When a free-standing HfO$_{2}$ slab (parent phase: antipolar orthorhombic Pbca, orientation: (100), cation layers: 6) (indexed on a 10.0 × 5.2 × 5.0 Å cell, with 2 × (O replaced by NH) on each face per 26 Å² cell) is calculated with r²SCAN+rVV10 (remark: not checked against measurements), the mean bond length of N bound to 4 cations (inside the film) is 2.09 Å and the mean Bader charge of N bound to 4 cations (inside the film) is -1.64 e. We ran r²SCAN+rVV10 on an isolated slab with 6 metal-atom layers built from bulk ferroelectric Pca21 ZrO$_{2}$ in the (010) orientation (polar axis c, with 1 × (3 O replaced by 2 N) on each face per 27 Å² cell) (remark: not checked against measurements) and found that its average surface M–N_4c bond length is 2.13 angstrom, its mean net Bader charge of surface N coordinated to 4 metal atoms is -1.68 e, its average surface M–O_2c bond length is 2.03 angstrom, its mean net Bader charge of surface O coordinated to 2 metal atoms is -1.31 e, its average surface M–O_4c bond length is 2.20 angstrom and its mean net Bader charge of surface O coordinated to 4 metal atoms is -1.38 e. We ran r²SCAN+rVV10 on an unsupported (101) nanosheet comprising 5 cationic layers of t-Hf$_{0.5}$Zr$_{0.5}$O$_{2}$ (P42/nmc) (indexed on a 3.6 × 3.6 × 5.2 Å cell, Hf and Zr in alternate planes, with 4 × (O replaced by NH) on each face per 45 Å² cell) (remark: not checked against measurements; sensitive to the arrangement of H) and found that its ⟨M–N⟩ bond length of 4-coordinated N at the lower-vacuum-level termination is 2.12 angstrom, its average Bader charge of N bonded to 4 cations at the surface with the lower vacuum level is -1.67 e, its average bond length of NH$_{2}$ bonded to 2 cations on the surface with the lower vacuum level is 2.34 angstrom, its average Bader charge q(NH$_{2}$) at sites with 2 nearest-neighbour cations on the face of lower vacuum level is -0.66 e, its ⟨M–O⟩ bond length of 3-coordinated O at the lower-vacuum-level termination is 2.15 angstrom and its average Bader charge of O bonded to 3 cations at the surface with the lower vacuum level is -1.34 e. When an isolated AlN(0001) slab of 2 cation planes built from the P6_3mc wurtzite phase (2×2 cell, with 3 × (OH⁻ added on the positive face and H⁺ added on the negative face) per 33 Å² cell, faces named by its polarization as cut) is calculated with r²SCAN+rVV10 (remark: not checked against measurements; the film left that phase as it relaxed, and what it became depends on the search; the phase may yet survive in DFT), the average bond length of 4-fold coordinated N at the positive polar surface is 1.91 angstrom, the mean Bader charge of 4-coordinate nitrogen at the positively polarised face is -2.37 e, the average cation–NH bond length for 3-fold coordinated NH on the positive polar surface is 2.00 angstrom, the mean Bader charge of μ_3-NH on the face at the positive end of the polarization is -1.57 e, the average cation–NH$_{2}$ bond length for 2-fold coordinated NH$_{2}$ on the positive polar surface is 2.02 angstrom and the mean Bader charge of μ_2-NH$_{2}$ on the face at the positive end of the polarization is -0.82 e.